Within SevenNet-l3i5 (machine-learned potential), cubic lithium copper titanium sulfide (LiCuTi₄S₈) (F4̄3m) is found to have a formation energy of -1.27 eV per atom.

HgS (P63/mmc) was studied in PBE+D3(BJ), where its formation energy equals -0.04 eV per atom. Measurements on HgS (α, P3121) find a formation enthalpy of -58 kJ/mol.